Computed values

Q: What does HSE06 on r2SCAN+rVV10 geometries give for the noncentrosymmetric orthorhombic Pca2₁ polymorph of HfO2 ((111) film at -2% biaxial strain) (remark: not checked against measurements)?
A: The theoretical band gap is 6.15 eV.

Q: What does HSE06 on r2SCAN+rVV10 geometries give for polar orthorhombic ZrO2 (space group Pca2_1) with 12.5% of the cations replaced by Nb and 6.25% of the anions replaced by N (stress-free, one quasi-random Zr28Nb4O60N4 cell, uniform polarization reversal with oxygen crossing the cation planes, through Pbcm)?
A: The theoretical band gap (at the transition state) is 3.95 eV.

Q: What does HSE06 on r2SCAN+rVV10 geometries give for polar orthorhombic HfO2 (space group Pca2_1) with 6.25% of the cations replaced by Sc and 3.12% of the anions replaced by F (stress-free, one quasi-random Hf30Sc2O62F2 cell) (remark: not checked against measurements)?
A: The theoretical band gap (counting any defect levels) is 6.09 eV.

Q: What does r2SCAN give for Ca/Si co-doped rocksalt Al0.67Sc0.33N with 4.17% Ca and 4.17% Si on the cation sites (stress-free, one quasi-random Al28Sc16Si2Ca2N48 cell) (remark: the same calculation in HSE06 missed its lab check)?
A: The theoretical band gap (counting any defect levels) is 1.49 eV.

Task: estimate the HSE06 on r2SCAN+rVV10 geometries result for t-Hf0.25Zr0.75O2 (P42/nmc) (stress-free, one quasi-random Zr24Hf8O64 cell).
Answer: theoretical band gap 5.82 eV

Q: What does r2SCAN+rVV10 give for wurtzite-structure AlN with 50% of its cation sites occupied by Sc ((0001) film at 0% biaxial strain, one quasi-random Al24Sc24N48 cell) (remark: the same calculation in HSE06 missed its lab check)?
A: The theoretical band gap (counting any defect levels) is 2.78 eV.

Task: estimate the HSE06 on r2SCAN+rVV10 geometries result for anatase TiO2 ((001) film at +1% biaxial strain, space group I41/amd) (remark: not checked against measurements).
Answer: theoretical band gap 3.59 eV

Q: What does HSE06 on r2SCAN+rVV10 geometries give for wurtzite GaN with Y on 8.33% of the cation sites ((0001) film at -1% biaxial strain, one quasi-random Ga44Y4N48 cell, lowest unconstrained path found for polarization reversal in 48 formula units)?
A: The theoretical band gap (at the transition state) is 3.11 eV.